{"compound": "bare Cu(100) surface", "system": "ordered monolayer of the alkyne C10H18 (R-C≡CH → RCC* + ½ H2, R = octyl)", "method": "rev-vdW-DF2", "remark": "not checked against measurements; a small difference, which magnifies errors", "differential reaction energy per molecule from 3.94 to 4.51 molecules/nm² (negative = favorable) [eV]": -1.2, "differential reaction energy per molecule from 4.51 to 5.26 molecules/nm² (negative = favorable) [eV]": -1.6}
{"compound": "bare W(110) surface", "system": "ordered monolayer of the amine C10H6F17N (R-NH2 → RNH2*, R = 1H,1H,2H,2H-perfluorodecyl)", "method": "BEEF-vdW on rev-vdW-DF2 geometries", "remark": "not checked against measurements; a small difference, which magnifies errors", "differential reaction energy per molecule from 2.36 to 2.83 molecules/nm² (negative = favorable) [eV]": -2.5, "differential reaction energy per molecule from 2.83 to 3.54 molecules/nm² (negative = favorable) [eV]": -1.8}